Calculated properties

Within rev-vdW-DF2, CH3CHCH2 adsorbed on the W(110) surface is found to have a zero-point energy change on adsorption of -0.05 eV, a net Bader charge on the adsorbate of -0.82 e, a work function change on adsorption (one adsorbate per 1.14 nm²) of -0.52 eV and a highest harmonic wavenumber of the adsorbate of 3007 cm-1.
An In atom (bonded to 5 O and 1 H; to 5 O without the defect; 1.80 Å from the defect) at interstitial H (charge -1; as H on metal; nearest metals Zn at 1.7 Å, In at 1.8 Å, Zn at 2.9 Å, Ga at 3.2 Å and In at 3.4 Å) in amorphous InGaZnO4 (cooled at 270 K/ps) was studied in LAK on r2SCAN geometries (remark: such values missed their lab check, which had only other elements; a learned potential made the glass; usually not the lowest form at this charge; includes a lasting rearrangement of the glass; the sign means little, as η is near 1), where its quadrupole coupling C_Q of ¹¹⁵In equals 286 MHz.
Within DD-RSH-CAM, a Cl substitutional on O in A-type La2O3 (substitutional site 1a, first coordination shell 6 × La and 6 × O, average site-to-neighbour distance 2.94 Å) (remark: a lower state may be missing; a further charge may be stable; this method missed its lab check) is found to have a highest stable charge of 1 e.
Within ωB97X-D3(BJ), the reactant complex for gas-phase oxidative addition of SiH2Cl2 to Mo(CO)5 to give MoH(SiHCl2)(CO)5 (2S+1 = 1) is found to have an entropy at 298 K and 1 bar relative to the separated reactants of -157.3 J/(mol K), a Mo-Cl distance (additional bond between the two reactants) of 2.65 Å, a Mo-Cl Mayer bond order (additional bond between the two reactants) of 0.32 and a total Hirshfeld charge on the first reactant's atoms of -0.17 e.
Within r2SCAN on r2SCAN+rVV10 geometries, a Hf atom (in C9H21HfO3; bonded to 3 O, and to 2 O of the surface) of the adsorbed product of the step O-H* + Hf(OiPr)4 → O-Hf(OiPr)3* + iPrOH on silanol-terminated SiO2 (α-cristobalite, (101) face) with 4.9 single ≡Si–OH sites per nm² (coverage 0.61 × 10¹⁴ cm⁻²) (remark: the product may have lower forms) is found to have a Bader charge of Hf (ground state) of 2.58 e, a Bader charge of Hf (with the core hole, counting its charge) of 2.73 e and an adsorbate's gain of Bader electrons with the core hole (which overstates the charge transfer) of 0.26.
Si-H scission by F⁻ (aq., Si(SiH3)F2-H cluster for Si) (3 additional explicit H₂O, etchant at 1 mol L⁻¹, associative reaction path) was studied in ωB97M-V/C-PCM//B3LYP-D4 (remark: this method missed its lab check), where its Gibbs energy of the reactant complex relative to the separated reactants (25 °C) equals 25.5 kJ/mol, its Gibbs energy of the first transition state relative to the separated reactants (Si-F forms and Si-O forms, 25 °C) equals 70.8 kJ/mol, its Gibbs energy of the intermediate relative to the separated reactants (adduct, 25 °C) equals 6.8 kJ/mol, its Gibbs energy of the second transition state relative to the separated reactants (Si-H breaks and 3 H transfers, 25 °C) equals 69.4 kJ/mol and its Gibbs energy of the product complex relative to the separated reactants (25 °C) equals -115.2 kJ/mol.
Within r2SCAN+rVV10, a Pca2_1 Hf0.5Zr0.5O2 (110) slab in vacuum (12 cation layers) (bare faces, alternately stacked Hf and Zr planes, polar direction parallel to c) (remark: not checked against measurements) is found to have a spacing between cation layers 1 and 2 (counted from the surface, mean of both faces) of 1.302 Å, a spacing between cation layers 2 and 3 (counted from the surface, mean of both faces) of 2.217 Å, a spacing between cation layers 3 and 4 (counted from the surface, mean of both faces) of 1.502 Å, a spacing between cation layers 4 and 5 (counted from the surface, mean of both faces) of 2.095 Å, a spacing between cation layers 5 and 6 (counted from the surface, mean of both faces) of 1.556 Å and a spacing between cation layers 6 and 7 (counted from the surface, mean of both faces) of 2.072 Å.
the gas-phase protolysis Rh(cod)Cp + HCOOH → Rh(HCOO)(cod) + CpH (cod: 1,5-cyclooctadiene) was studied in PW6B95-D3(BJ)//ωB97X-D3(BJ) (remark: the same calculation in ωB97M-V missed its lab check on transition metals' reaction enthalpies), where its reaction enthalpy at 298 K equals 69.6 kJ/mol.
Within transition-state theory on PBEsol, a single Rh adatom on Rh(111) at an Cl coverage of 0.25 ML (remark: not checked against measurements; the added element's arrangement is assumed; the prefactor is assumed, and may be tenfold off) is found to have a rate per path of hopping in the easiest direction (25 °C) of 120000 s⁻¹, a rate per path of hopping in the easiest direction (100 °C) of 5.4e+06 s⁻¹, a rate per path of hopping in the easiest direction (250 °C) of 4.4e+08 s⁻¹ and a rate per path of hopping in the easiest direction (400 °C) of 5.4e+09 s⁻¹.
An ordered monolayer of the thiol C8H18S (R-SH → RS* + H*, R = octyl, H* on a surface anion) on Al2O3(0001) (α phase, clean surface) (Γ = 3.41 molecules nm⁻², 2/cell) was studied in optB88-vdW on rev-vdW-DF2 geometries (remark: not checked against measurements), where its reaction energy per molecule (from the uncoated surface and the gas, negative if favourable) equals -2.33 eV.
A Ge substitutional on Ta in theta-TaN was studied in r²SCAN (remark: not checked against measurements), where its relaxation volume equals 0.9 Å³, its slope of the formation energy with tensile biaxial strain in the (001) plane equals 45 meV/% and its slope of the formation energy with tensile strain under uniaxial stress along [100] equals 16 meV/%.
Within r²SCAN, Ta on Zn's site in wurtzite ZnO (P63mc) (charge +3) is found to have an on-site force constant of Ta (softest direction) of 40.5 eV/Å², an on-site force constant of Ta (intermediate direction) of 47.4 eV/Å² and an on-site force constant of Ta (stiffest direction) of 47.4 eV/Å².
MoO2Br2 adsorbed on β-Si3N4(0001) with 6.0 OH/nm² and 6.0 NH/nm² (A = 1.50 nm² per cell) was studied in transition-state theory on r2SCAN+rVV10 (remark: not checked against measurements; the slab has a lower form), where its Arrhenius activation energy of molecular desorption (250 °C) equals 0.75 eV, its log10 of the prefactor of molecular desorption in s⁻¹ (250 °C) equals 18.0, its log10 of the rate constant of molecular desorption in s⁻¹ (150 °C) equals 9.1, its log10 of the rate constant of molecular desorption in s⁻¹ (250 °C) equals 10.8, its log10 of the rate constant of molecular desorption in s⁻¹ (350 °C) equals 11.9 and its log10 of the rate constant of molecular desorption in s⁻¹ (450 °C) equals 12.8.
Within HSE06 on r2SCAN geometries, R3m-phase InGaZnO4 doped on the In site at Hf/(Hf + In) = 25 at.% (3.1×10²¹ Hf atoms/cm³) (ordered uncharged dopants in a crystal with separate gallium and zinc layers, r2SCAN-optimized lattice of the undoped material, spin-orbit effects ignored) (remark: not checked against measurements) is found to have a dopant scattering potential for electrons (rms matrix element times cell volume, between states 1.12 Å⁻¹ apart and 2.69 eV from the band edge) of 19 eV Å³.
Within LC-ωPBE-D3(BJ)/SMD//B3LYP-D4, CH3C(O)OOH + Si(OH)3(SiH2OH) → CH3COOH + Si(OH)3(OSiH2OH) (in water) (1 mol dm⁻³ in pure water, undissociated forms, no explicit solvent) (remark: checked against only a few measurements) is found to have a Gibbs energy of reaction at 25 °C of -574.6 kJ/mol.
the gas-phase ligand exchange ScCp2Cl + BH3 → ScHCp2 + BH2Cl was studied in PW6B95-D3(BJ)//ωB97X-D3(BJ) (remark: not checked against measurements), where its reaction enthalpy at 298 K equals 117.4 kJ/mol.